Calculated properties

Crystal & System & Theory & Remark & C_Q (e²qQ/h) of ¹⁷O [MHz] & Quadrupolar asymmetry \\
\hline
amorphous InGaZnO4 & O atom (bonded to 2 Ga and 2 Zn; 3.41 Å from the defect) at an O vacancy holding two H (charge 0; as two H on metals; the missing O was bonded to 2 Ga and 1 Zn; nearest metals Ga at 1.9 Å, Zn at 2.1 Å, Ga at 2.5 Å, Ga at 3.1 Å and Zn at 3.4 Å) & r2SCAN & such values missed their lab check; a learned potential made the glass & 3.23 & 0.43 \\